Calculated properties

We ran PBEsol ΔSCF on r2SCAN+rVV10 geometries on a surface Zr atom (bonded to 6 O, and to C of the adsorbate; 0.9 Å below the adsorbate-free surface's top heavy atom) beside intact adsorbed AlMe2Cl on bare monoclinic-phase ZrO$_{2}$ (-111) substrate (at a coverage of 0.75/nm²) (remark: its lab check passed, but had no case like this; its calibration, in a metal, may not carry over; less sure for a transition metal in a compound) and found that its core-level Zr 3d5/2 binding energy (from the vacuum level of the adsorbate-free surface, calibrated to one measured line) is 186.53 eV.